Formula & Case & Method & Remark & Result \\
\hline
Al(N(CH$_{3}$)$_{2}$)2Cl* → Al(N(CH$_{3}$)$_{2}$)2* + Cl* step on Al-terminated ZrAl$_{3}$(110) in the D0₂₃ (tI16) structure & - & r2SCAN+rVV10//rev-vdW-DF2 & the same calculation in rev-vdW-DF2 missed its lab check & forward activation barrier from the adsorbed reactant 0.35 eV; TS energy vs. gas-phase reactant -2.84 eV \\
reaction Al(hfac)* → Al* + hfac* on Al/Cu-terminated η2-CuAl(001) (axes b < c < a) & hfac: hexafluoroacetylacetonate & rev-vdW-DF2 & this method missed its lab check; the barrier may be too low, as DFT didn't follow the whole path & forward activation barrier from the adsorbed reactant 1.42 eV \\
elementary step *N$_{2}$H$_{4}$ → 2 *NH$_{2}$ on Ru(10-15) in the presence of 5.9 preadsorbed C$_{2}$H$_{5}$ species per nm² & 1.35 nm² cell & rev-vdW-DF2 & this method missed its lab check on clean surfaces' barriers; the layer has a lower arrangement that the search missed; the layer rearranges into a higher form than its reference, and a lower one may exist; the search may have missed a lower arrangement of the layer & forward activation barrier from the adsorbed reactant 0.69 eV; E$_{a}$,rev (from separately adsorbed products) 2.92 eV; change in apparent activation energy relative to the clean surface, both measured from the gas phase 1.43 eV \\
the reaction COOH* → CO2* + H* on Al/Cu-terminated θ-CuAl2(101) & - & rev-vdW-DF2 & this method missed its lab check & forward activation barrier from the adsorbed reactant 0.88 eV \\
reaction Mo(CH2CHCH2)Cp(CO)2* → Mo(CH2CCH2)Cp(CO)2* + H* on Mo(321) precovered with 1.8 (Cp) per nm² & 1.67 nm² cell & rev-vdW-DF2 & this method missed its lab check on clean surfaces' barriers; an adsorbate's ring lies on the surface, and has nearly left its metal; it may split as it lands & forward activation barrier from the adsorbed reactant 1.19 eV \\
F transfer from adsorbed SiFI₃ to the Mo/Si-terminated tetragonal MoSi₂(110) surface to give SiI₃* and F* & - & rev-vdW-DF2 & this method missed its lab check; the saddle has no imaginary mode on a rigid slab; it probably has a faster way to split; an earlier saddle may be higher & forward activation barrier from the adsorbed reactant 0.61 eV; TS energy vs. gas-phase reactant -2.52 eV \\
splitting of Hf(HCl)NCl* into HfNCl* + HCl* on the mixed hafnium/nitrogen-terminated HfN(100) surface & - & optB88-vdW//rev-vdW-DF2 & the same calculation in rev-vdW-DF2 missed its lab check; freeing the products takes more than this barrier; a reactant or product has no intact minimum & forward activation barrier from the adsorbed reactant 0.25 eV \\
the reaction cyclo[C(CF3)CHC(CF3)OSiO]* → SiOC(CF3)(CHC(CF3)(O))* on Ir(111) & - & RPBE//rev-vdW-DF2 & - & forward activation barrier from the adsorbed reactant 0.82 eV \\